Q: What does Boltzmann equation in the hybrid HSE06 give for K5Cu3O4 (space group P-1) (temperature: 300)?
A: The average lattice thermal conductivity at 300 K from the Boltzmann transport equation (HSE06) is 0.76 W m⁻¹ K⁻¹, the lowest principal lattice thermal conductivity (LTC) at 300 K from an HSE06 phonon BTE calculation is 0.55 W m⁻¹ K⁻¹, the ratio of largest to smallest principal lattice thermal conductivity at 300 K from the phonon Boltzmann equation at the HSE06 level is 1.80, the average phonon linewidth-to-frequency ratio at 300 K from the Boltzmann transport equation with HSE06 is 6.17 % and the κ<sub>C</sub>/(κ<sub>P</sub> + κ<sub>C</sub>) at 300 K (phonon BTE, HSE06) is 40.66 %.

Task: estimate the Boltzmann equation in the hybrid HSE06 result for AlMoF<sub>6</sub> (space group R-3) (temperature: 300) (remark: without scattering by spins).
Answer: average lattice thermal conductivity at 300 K from the Boltzmann transport equation (HSE06) 6.67 W m⁻¹ K⁻¹, lowest principal lattice thermal conductivity (LTC) at 300 K from an HSE06 phonon BTE calculation 5.89 W m⁻¹ K⁻¹ and ratio of largest to smallest principal lattice thermal conductivity at 300 K from the phonon Boltzmann equation at the HSE06 level 1.40

Q: What does Boltzmann equation in the hybrid HSE06 give for CuZnO<sub>2</sub> (space group P4<sub>2</sub>/mmc) (temperature: 300) (remark: without scattering by spins)?
A: The average lattice thermal conductivity at 300 K from the Boltzmann transport equation (HSE06) is 32.15 W m⁻¹ K⁻¹, the lowest principal lattice thermal conductivity (LTC) at 300 K from an HSE06 phonon BTE calculation is 15.51 W m⁻¹ K⁻¹ and the ratio of largest to smallest principal lattice thermal conductivity at 300 K from the phonon Boltzmann equation at the HSE06 level is 2.61.

Q: What does Boltzmann equation in the hybrid HSE06 give for Li<sub>3</sub>Be<sub>3</sub>As<sub>2</sub>P (space group P4/nmm) (temperature: 300)?
A: The average lattice thermal conductivity at 300 K from the Boltzmann transport equation (HSE06) is 7.00 W m⁻¹ K⁻¹, the lowest principal lattice thermal conductivity (LTC) at 300 K from an HSE06 phonon BTE calculation is 2.32 W m⁻¹ K⁻¹, the ratio of largest to smallest principal lattice thermal conductivity at 300 K from the phonon Boltzmann equation at the HSE06 level is 4.03, the average phonon linewidth-to-frequency ratio at 300 K from the Boltzmann transport equation with HSE06 is 2.67 % and the κ<sub>C</sub>/(κ<sub>P</sub> + κ<sub>C</sub>) at 300 K (phonon BTE, HSE06) is 4.84 %.

Q: What does Boltzmann equation in the hybrid HSE06 give for Al2O3 (space group Cmc21) (temperature: 300)?
A: The average lattice thermal conductivity at 300 K from the Boltzmann transport equation (HSE06) is 31.84 W m⁻¹ K⁻¹, the HSE06 lattice thermal conductivity along the least conductive direction at 300 K is 24.3 W m⁻¹ K⁻¹, the ratio of largest to smallest principal lattice thermal conductivity at 300 K from the phonon Boltzmann equation at the HSE06 level is 1.54, the average phonon linewidth-to-frequency ratio at 300 K from the Boltzmann transport equation with HSE06 is 0.71 % and the κ<sub>C</sub>/(κ<sub>P</sub> + κ<sub>C</sub>) at 300 K (phonon BTE, HSE06) is 0.98 %.
As measured, Al2O3 (sapphire (α), R-3c) has a thermal conductivity of 30 W/(m K) (300 K).

Q: What does Boltzmann equation in the hybrid HSE06 give for β-VO(PO<sub>4</sub>) (temperature: 300)?
A: The average lattice thermal conductivity at 300 K from the Boltzmann transport equation (HSE06) is 4.16 W m⁻¹ K⁻¹, the lowest principal lattice thermal conductivity (LTC) at 300 K from an HSE06 phonon BTE calculation is 2.07 W m⁻¹ K⁻¹, the ratio of largest to smallest principal lattice thermal conductivity at 300 K from the phonon Boltzmann equation at the HSE06 level is 3.80, the average phonon linewidth-to-frequency ratio at 300 K from the Boltzmann transport equation with HSE06 is 1.95 % and the κ<sub>C</sub>/(κ<sub>P</sub> + κ<sub>C</sub>) at 300 K (phonon BTE, HSE06) is 10.58 %.

Q: What does Boltzmann equation in the hybrid HSE06 give for Sr<sub>3</sub>MgSi<sub>2</sub>O<sub>8</sub> (space group C2/c) (temperature: 300)?
A: The average lattice thermal conductivity at 300 K from the Boltzmann transport equation (HSE06) is 1.73 W m⁻¹ K⁻¹, the lowest principal lattice thermal conductivity (LTC) at 300 K from an HSE06 phonon BTE calculation is 1.63 W m⁻¹ K⁻¹, the ratio of largest to smallest principal lattice thermal conductivity at 300 K from the phonon Boltzmann equation at the HSE06 level is 1.19, the average phonon linewidth-to-frequency ratio at 300 K from the Boltzmann transport equation with HSE06 is 4.37 % and the κ<sub>C</sub>/(κ<sub>P</sub> + κ<sub>C</sub>) at 300 K (phonon BTE, HSE06) is 33.82 %.

Q: What does Boltzmann equation in the hybrid HSE06 give for Be<sub>3</sub>PdTe<sub>4</sub> (space group P4<sub>2</sub>/mmc) (temperature: 300)?
A: The average lattice thermal conductivity at 300 K from the Boltzmann transport equation (HSE06) is 24.59 W m⁻¹ K⁻¹, the lowest principal lattice thermal conductivity (LTC) at 300 K from an HSE06 phonon BTE calculation is 9.48 W m⁻¹ K⁻¹, the ratio of largest to smallest principal lattice thermal conductivity at 300 K from the phonon Boltzmann equation at the HSE06 level is 3.39, the average phonon linewidth-to-frequency ratio at 300 K from the Boltzmann transport equation with HSE06 is 0.30 % and the κ<sub>C</sub>/(κ<sub>P</sub> + κ<sub>C</sub>) at 300 K (phonon BTE, HSE06) is 0.47 %.

Task: estimate the Boltzmann equation in the hybrid HSE06 result for HfGeO4 (space group I41/a) (temperature: 300).
Answer: average lattice thermal conductivity at 300 K from the Boltzmann transport equation (HSE06) 12.57 W m⁻¹ K⁻¹, HSE06 lattice thermal conductivity along the least conductive direction at 300 K 9.70 W m⁻¹ K⁻¹, ratio of largest to smallest principal lattice thermal conductivity at 300 K from the phonon Boltzmann equation at the HSE06 level 1.44, average phonon linewidth-to-frequency ratio at 300 K from the Boltzmann transport equation with HSE06 1.08 % and κ<sub>C</sub>/(κ<sub>P</sub> + κ<sub>C</sub>) at 300 K (phonon BTE, HSE06) 2.96 %

Task: estimate the Boltzmann equation in the hybrid HSE06 result for Sc<sub>2</sub>S<sub>3</sub> (space group C2/m) (temperature: 300).
Answer: average lattice thermal conductivity at 300 K from the Boltzmann transport equation (HSE06) 5.04 W m⁻¹ K⁻¹, lowest principal lattice thermal conductivity (LTC) at 300 K from an HSE06 phonon BTE calculation 2.50 W m⁻¹ K⁻¹, ratio of largest to smallest principal lattice thermal conductivity at 300 K from the phonon Boltzmann equation at the HSE06 level 3.15, average phonon linewidth-to-frequency ratio at 300 K from the Boltzmann transport equation with HSE06 1.41 % and κ<sub>C</sub>/(κ<sub>P</sub> + κ<sub>C</sub>) at 300 K (phonon BTE, HSE06) 8.51 %

Task: estimate the Boltzmann equation in the hybrid HSE06 result for CaAs<sub>2</sub>O<sub>6</sub> (space group P-31m) (temperature: 300).
Answer: average lattice thermal conductivity at 300 K from the Boltzmann transport equation (HSE06) 17.98 W m⁻¹ K⁻¹, lowest principal lattice thermal conductivity (LTC) at 300 K from an HSE06 phonon BTE calculation 7.50 W m⁻¹ K⁻¹, ratio of largest to smallest principal lattice thermal conductivity at 300 K from the phonon Boltzmann equation at the HSE06 level 3.09, average phonon linewidth-to-frequency ratio at 300 K from the Boltzmann transport equation with HSE06 0.82 % and κ<sub>C</sub>/(κ<sub>P</sub> + κ<sub>C</sub>) at 300 K (phonon BTE, HSE06) 1.80 %

Q: What does Boltzmann equation in the hybrid HSE06 give for MgBe<sub>2</sub>N<sub>2</sub> (space group P-3m1) (temperature: 300, grain: 20)?
A: The average lattice thermal conductivity at 300 K from the Boltzmann transport equation (HSE06) is 43.30 W m⁻¹ K⁻¹, the lowest principal lattice thermal conductivity (LTC) at 300 K from an HSE06 phonon BTE calculation is 29.68 W m⁻¹ K⁻¹, the ratio of largest to smallest principal lattice thermal conductivity at 300 K from the phonon Boltzmann equation at the HSE06 level is 1.69, the average phonon linewidth-to-frequency ratio at 300 K from the Boltzmann transport equation with HSE06 is 0.69 %, the κ<sub>C</sub>/(κ<sub>P</sub> + κ<sub>C</sub>) at 300 K (phonon BTE, HSE06) is 0.64 % and the HSE06 mean lattice thermal conductivity κ<sub>lat</sub> at 300 K including boundary scattering in 20 nm grains is 16.2 W m⁻¹ K⁻¹.

Q: What does Boltzmann equation in the hybrid HSE06 give for ZrTiRu<sub>4</sub>Ge<sub>2</sub> (space group P4/mmm) (temperature: 300)?
A: The average lattice thermal conductivity at 300 K from the Boltzmann transport equation (HSE06) is 22.00 W m⁻¹ K⁻¹, the lowest principal lattice thermal conductivity (LTC) at 300 K from an HSE06 phonon BTE calculation is 21.55 W m⁻¹ K⁻¹, the ratio of largest to smallest principal lattice thermal conductivity at 300 K from the phonon Boltzmann equation at the HSE06 level is 1.03, the average phonon linewidth-to-frequency ratio at 300 K from the Boltzmann transport equation with HSE06 is 0.30 % and the κ<sub>C</sub>/(κ<sub>P</sub> + κ<sub>C</sub>) at 300 K (phonon BTE, HSE06) is 1.00 %.

Task: estimate the Boltzmann equation in the hybrid HSE06 result for RbBaSr<sub>3</sub>MgSbTe<sub>4</sub> (space group P4/nmm) (temperature: 300).
Answer: average lattice thermal conductivity at 300 K from the Boltzmann transport equation (HSE06) 2.87 W m⁻¹ K⁻¹, lowest principal lattice thermal conductivity (LTC) at 300 K from an HSE06 phonon BTE calculation 1.02 W m⁻¹ K⁻¹, ratio of largest to smallest principal lattice thermal conductivity at 300 K from the phonon Boltzmann equation at the HSE06 level 3.74, average phonon linewidth-to-frequency ratio at 300 K from the Boltzmann transport equation with HSE06 1.70 % and κ<sub>C</sub>/(κ<sub>P</sub> + κ<sub>C</sub>) at 300 K (phonon BTE, HSE06) 6.66 %

Task: estimate the Boltzmann equation in the hybrid HSE06 result for CuAu-I ordered In<sub>0.5</sub>Ga<sub>0.5</sub>As (temperature: 300).
Answer: average lattice thermal conductivity at 300 K from the Boltzmann transport equation (HSE06) 21.52 W m⁻¹ K⁻¹, lowest principal lattice thermal conductivity (LTC) at 300 K from an HSE06 phonon BTE calculation 19.34 W m⁻¹ K⁻¹, ratio of largest to smallest principal lattice thermal conductivity at 300 K from the phonon Boltzmann equation at the HSE06 level 1.17, average phonon linewidth-to-frequency ratio at 300 K from the Boltzmann transport equation with HSE06 0.78 % and κ<sub>C</sub>/(κ<sub>P</sub> + κ<sub>C</sub>) at 300 K (phonon BTE, HSE06) 0.24 %
In experiments on In0.5Ga0.5As (alloy, F-43m), the thermal conductivity is 0.05 W/(cm K) (polycrystal, lattice part, minimum of the alloy series).

Q: What does Boltzmann equation in the hybrid HSE06 give for Lu<sub>5</sub>AlTeO<sub>12</sub> (space group C2) (temperature: 300)?
A: The average lattice thermal conductivity at 300 K from the Boltzmann transport equation (HSE06) is 8.61 W m⁻¹ K⁻¹, the lowest principal lattice thermal conductivity (LTC) at 300 K from an HSE06 phonon BTE calculation is 7.82 W m⁻¹ K⁻¹, the ratio of largest to smallest principal lattice thermal conductivity at 300 K from the phonon Boltzmann equation at the HSE06 level is 1.24, the average phonon linewidth-to-frequency ratio at 300 K from the Boltzmann transport equation with HSE06 is 1.38 % and the κ<sub>C</sub>/(κ<sub>P</sub> + κ<sub>C</sub>) at 300 K (phonon BTE, HSE06) is 4.22 %.